HSE06 run on MgZn7Se8 (F-43m), K on Zn's site, an ordered alloy, on the 4b site with 4 Se neighbours at a mean 2.47 Å, with the pure elements as reservoirs (remark: a lower state may be missing; not checked against measurements) finished: formation energy with Fermi level in mid gap = 1.53 eV, most stable charge with Fermi level in mid gap = -1 e, formation energy with Fermi level at valence band top (charge +1) = 2.03 eV, formation energy with Fermi level at valence band top (charge 0) = 2.27 eV, formation energy with Fermi level at valence band top (charge -1) = 2.78 eV
r2SCAN with HSE06 band edges run on Ga7AlAs8 (F-43m), F on As's site, an ordered alloy, on the 16e site with 1 Al + 3 Ga neighbours at a mean 2.45 Å, with the pure elements as reservoirs (remark: not checked against measurements) finished: formation energy with Fermi level in mid gap = -1.27 eV, most stable charge with Fermi level in mid gap = 0.00 e
HSE06 run on MgAl2O4 spinel (Fd-3m), Mn on Al's site, with the pure elements as reservoirs (remark: a hybrid suits this metal reservoir poorly; not checked against measurements) finished: formation energy with Fermi level in mid gap = 2.96 eV, most stable charge with Fermi level in mid gap = 0.00 e, formation energy with Fermi level at valence band top (charge +1) = 0.13 eV, formation energy with Fermi level at valence band top (charge 0) = 2.96 eV, formation energy with Fermi level at valence band top (charge -1) = 7.11 eV
HSE06 run on ZnO, point defect P_O, chemical potentials referenced to the elemental phases (remark: an unsure finite-size correction; not checked against measurements) finished: formation energy with Fermi level in mid gap = 4.28 eV, most stable charge with Fermi level in mid gap = 5 e, formation energy with Fermi level at valence band top (charge +5) = -2.08 eV